Simulation summary

| Formula | Case | Method | Remark | Zero phonon line (hole capture at charge 0) [eV] | Relaxation energy (hole capture at charge 0) [eV] | Mean phonon energy (hole capture at charge 0) [meV] | Lower bound on the Huang Rhys factor (hole capture at charge 0) | Classical barrier to nonradiative capture (hole capture at charge 0) [eV] | Emission peak if radiative (hole capture at charge 0) [eV] |
|---|---|---|---|---|---|---|---|---|---|
| normal spinel magnesium orthotitanate | Pr substituting for Mg (Pr_Mg) | r²SCAN with HSE06 band edges | further charges may be stable | 5.21 | 0.81 | 73 | 11.1 | 6.00 | 4.40 |